Calculated properties

Cs1 N2 Nb1 (I-42d, #122); HSE06 hybrid DFT; total magnetic moment per atom: 0.00 μ_B/atom
Li2Y14IrO14I18Cl (P-1); r2SCAN meta-GGA; computed bandgap: 1.34 eV
Nb9 O32 Ru7 (Fmm2, #42); r2SCAN meta-GGA; density: 6.32 g cm⁻³; ΔE vs. competing phases: 31 meV/atom; cohesive energy (E_coh): 6.24 eV/atom; density of states at the Fermi energy: 0.15 per eV per atom
O6 Rh3 Y1 (C2/m, #12); r2SCAN meta-GGA; density: 6.61 g cm⁻³; ΔE vs. competing phases: 62 meV/atom; cohesive energy (E_coh): 5.36 eV/atom